Task: estimate the r²SCAN result for Mg2In3 in R-3m (-1.5% biaxial strain in the (11-20) plane).
Answer: cell parameter along the c axis 35.13 angstrom, ρ 5.571 g/cm3, average nearest-neighbour interatomic distance 3.022 angstrom, smallest first-neighbour distance of indium 3.009 angstrom, distance from indium to the furthest atom in its first coordination sphere 3.453 angstrom and perpendicular strain ε⊥ along the (11-20) normal 1.650 %